Simulation summary

We ran hybrid DFT (HSE06) on InGaNSb (Pmn21) (remark: doubtful: it includes the strain energy of another functional's geometry) and found that its heat of formation is -0.05 eV atom⁻¹.
We ran PET-OMat-S (machine-learned potential) on Zn₃BeMg₂Te₆ (P3m1, #156) and found that its heat of formation is -0.55 eV atom⁻¹.
We ran DFT-LDA on Zn₂CuMo (P4/mmm, #123) and found that its heat of formation is -0.02 eV atom⁻¹.
Experimentally, Ag0.5Au0.5 (alloy, Fm-3m) has a formation enthalpy of -0.95 kcal/mol (solid solution). When AgAu (Fd-3m, #227) is calculated with rSCAN (remark: doubtful: it includes the strain energy of another functional's geometry), the heat of formation is -0.05 eV atom⁻¹.